First-principles data

•Ge≡Ge3 defect near the GeO$_2$/Ge(001) interface, 0.9 Å into the Ge from interface 1, total charge 0, reaction: Ge-H + H2O → Ge-OH + H2
functional: HISS
remark: one path at one site in one model; not checked against measurements
forward barrier: 1.93 eV

SiO$_2$ on Si$_{0.75}$Ge$_{0.25}$(001) coherently strained to Si, Si dangling bond (backed by two Si and one Ge, a model of the Pb1 centre) near the interface, 1.0 Å into the Si0.75Ge0.25 from interface 1, total charge 0, reaction: Si• + H2 → Si-H + H
functional: DFT-HSE06
remark: one path at one site in one model; this method missed its lab check
forward barrier: 1.22 eV
reverse barrier: 0.16 eV
reaction energy (final less initial state): 1.06 eV

regular Si-O bond near the interface of Si4O5N2 on Si(001), 0.7 Å into the Si from interface 1, total charge 0, reaction: Si-O + HF → Si-F + H-O
functional: DFT-HSE06
remark: one path at one site in one model; not checked against measurements
forward barrier: 0.42 eV
reverse barrier: 1.52 eV
reaction energy (final less initial state): -1.10 eV

C dangling bond back-bonded to three Si atoms near the interface of SiO$_2$ on the polar (0001) and (000-1) faces of 4H-SiC, 0.8 Å into the 4H-SiC from interface 2, the C face, (000-1), of 4H-SiC against SiO2, total charge 0, reaction: C• + H2O → C-OH + H
functional: HISS
remark: one path at one site in one model; the released atom ends up bonded, not free; an end point may not be fully relaxed; the path dips below its start; not checked against measurements
forward barrier: 3.31 eV
reaction energy (final less initial state): 2.24 eV

V_N near the interfaces of Si$_3$N$_4$ on polar-terminated GaN, 1.4 Å into the GaN from interface 1, the Ga face, (0001), of GaN against Si3N4, total charge +1, reaction: the N vacancy + H2 → 2 H on its cations
functional: DFT-HSE06
remark: one path at one site in one model; the start is hardly a minimum; not checked against measurements
forward barrier: 0.03 eV
reaction energy (final less initial state): -1.93 eV

normal Hf-O bond near the interface of a-HfO$_2$ on a-InGa$_3$Zn$_2$O$_8$, 1.6 Å into the amorphous HfO2 from interface 2, total charge 0, reaction: Hf-O + HF → Hf-F + H-O
functional: r2SCAN+rVV10
remark: one path at one site in one model; the start was held apart, and is no minimum; a doubtful saddle; no saddle lies above both ends; more than one step, with one saddle converged; not checked against measurements
forward barrier: 0.00 eV

threefold-coordinated As atom (two Ga neighbors, one Al neighbor, one dangling bond) near the Al$_2$O$_3$/As-terminated GaAs(001) interface, 1.0 Å into the GaAs from interface 2, the lower As-terminated (001) face of GaAs against Al2O3, total charge 0, reaction: As-H → bare As + H in a nearby bond
functional: HISS
remark: one path at one site in one model; the bonds that change differ from those named; not checked against measurements
forward barrier: 1.81 eV

Si dangling bond (backed by two Si and one O) near the interface of SiO2 on Si(001) (model 3), 0.7 Å into the Si from interface 2, total charge 0, reaction: Si-H → H in one of that atom's back bonds
functional: DFT-r2SCAN
remark: one path at one site in one model; the same calculation in HSE06 missed its lab check
forward barrier: 1.87 eV
reverse barrier: 0.04 eV
reaction energy (final less initial state): 1.83 eV

vacant O site near the boundary between non-crystalline SiO$_2$ and non-crystalline InGaZnO$_4$, 0.1 Å into the amorphous SiO2 from interface 2, total charge +2, reaction: H in the O vacancy + H on a nearby anion → the vacancy + H2
functional: DFT-HSE06
remark: one path at one site in one model; a doubtful saddle; no saddle lies above both ends; not checked against measurements
forward barrier: 2.00 eV

a Si dangling bond (backed by two Ge and one O) near the interface of HfO2/SiO2 on Si0.75Ge0.25(001) strained to Si, 0.4 Å into the Si0.75Ge0.25 from interface 4, the lower (001) face of Si0.75Ge0.25 against SiO2, total charge 0, reaction: Si• + H2 → Si-H + H
functional: r2SCAN+rVV10
remark: one path at one site in one model; the released atom ends up bonded, not free; the same calculation in HSE06 missed its lab check
forward barrier: 0.99 eV

vacant O site near the boundary between non-crystalline HfO$_2$ and non-crystalline In$_2$O$_3$, 0.6 Å into the amorphous In2O3 from interface 1, total charge 0, reaction: the O vacancy + H2 → 2 H on its cations
functional: r2SCAN+rVV10
remark: one path at one site in one model; not checked against measurements
forward barrier: 1.12 eV
reverse barrier: 1.01 eV
reaction energy (final less initial state): 0.12 eV

a regular In-O bond near the interface of amorphous Al2O3 on amorphous InGaZn4O7, 2.0 Å into the amorphous InGaZn4O7 from interface 2, total charge 0, reaction: In-O + H2O → In-OH + H-O
functional: r2SCAN+rVV10
remark: one path at one site in one model; more than one step, with one saddle converged; not checked against measurements
forward barrier: 0.69 eV
reverse barrier: 0.49 eV